First-principles data

Q: What does DFT-HSE06 give for Sc-doped wurtzite GaN with Sc on 25% of cation sites, confined to alternate (0001) planes (stress-free, Ga36Sc12N48 cell) (remark: not checked against measurements)?
A: The static dielectric tensor component ε11 = ε22 at constant strain (3 ∥ c) is 10.22 and the ε33^S (static) is 11.52.